Calculated properties

HSE06 (partly with r²SCAN force constants) + T-matrix and Boltzmann transport predicts that tellurium at the carbon position in 3C-carborundum [F-43m] (+2 charge state, 1 × 10²⁰ defects per cm³, excluding phonon scattering by free carriers) (remark: the same calculation in r2SCAN missed its lab check on dopants that give free carriers; the defect's scattering is probably a little low; may not be converged in the phonon mesh) has a relative lowering of the 300 K lattice thermal conductivity of 67 % and an extra thermal resistivity at T = 300 K of 3.7 m K/kW.

r²SCAN + T-matrix and Boltzmann transport gives interstitial H in C [Fd-3m] (neutral, 1 unpaired electron, 1e20 defects/cm³) (remark: this method missed its lab check; leaves out scattering by the defect's spin or reorientation) a relative lowering of the 300 K lattice thermal conductivity of 48 % and an extra thermal resistivity at T = 300 K of 0.40 m K/kW.